DFT results

compound  case  method  remark  result
dissociative ionization of gas-phase WCl5(NH2) by electron impact to give WCl4(NH2)⁺ + Cl + 2e⁻  -  ωB97M-V//ωB97X-D3(BJ)  not checked against measurements  thermochemical reaction threshold ΔE(0 K) 10.22 eV
bare W(110)  reaction ZrCl4 → ZrCl3* + Cl* at a full inhibitor layer of butanethiol (bound by BuSH → C4H9* + S* + ½ H2; 2.7 per nm²), less one molecule per cell,, 1.48 nm² cell  optB88-vdW//r2SCAN+rVV10  not checked against measurements  reaction energy from the separated reactants to the adsorbed products -2.19 eV